Mg3Pd4Ga [I4/mmm], (101) surface, ending in Pd over Ga by DFT (r2SCAN) -> vacuum work function 4.57 eV
hexagonal antiperovskite Ba₃SbN, (101̄1) facet, terminated by half a layer of N, with 2 Ba beneath by r2SCAN+rVV10 -> N surface-atom displacement along the outward normal, referenced to the slab center 0.12 Å
ZnGeAsP [No. 9], Ge vacancy by r2SCAN with HSE06 band edges -> charge-state transition level (0/-2) referenced to the VBM 1.31 eV, charge-state transition level (0/-2) under the CBM 0.30 eV, charge-state transition level (-2/-3) referenced to the VBM 1.38 eV, charge-state transition level (-2/-3) under the CBM 0.23 eV, charge-state transition level (-3/-4) referenced to the VBM 1.38 eV, charge-state transition level (-3/-4) under the CBM 0.23 eV
Ca₃WO₆ [No. 148], (213̄4) facet, Ca-terminated, with CaO₃ beneath, from the bulk band edges by hybrid DFT (HSE06) -> electron affinity (EA) 1.45 eV